First-principles data

B2 MnZn in Pm-3m by r2SCAN => largest atomic moment 3.82 μB, magnetisation 0.00 T, size of the spin polarisation at Fermi level 0.00 %, lead of parallel spins over the best other order -27 meV per magnetic atom; vs expt.: Mn0.50Zn0.50 (alloy, β1, CsCl type, Pm-3m): ordered moment = 3.4 μB (for Mn, canted, total Mn moment, neutron diffraction)
Li2CoF4 in Imma by r²SCAN+U (remark: the magnetic order is undecided) => largest atomic moment 2.62 μB, magnetisation 0.00 T, lead of parallel spins over the best other order 0.0 meV per magnetic atom